With PET-OMAD-S (machine-learned potential), we obtain for TaMo$_{3}$N$_{4}$ (P2/m) a lowest optical phonon at the zone centre (negative if imaginary) of -149.7 cm⁻¹.

Calculations on 1T-tin(IV) selenide (P$\bar{3}$m1) (+3% strain along [1$\bar{1}$00], no Poisson relaxation) with revPBE+D3(BJ) yield a lowest optical phonon at the zone centre (negative if imaginary) of 131.1 cm⁻¹.

Calculations on BeMg$_{2}$S$_{2}$Se (P3m1) with MACE-MPA-0 (machine-learned potential) yield a lowest optical phonon at the zone centre (negative if imaginary) of 46.04 cm⁻¹.

With MACE-MPA-0 (machine-learned potential), we obtain for Ba$_{2}$TiNbO$_{6}$ (P4/mmm) a lowest optical phonon at the zone centre (negative if imaginary) of -99.39 cm⁻¹.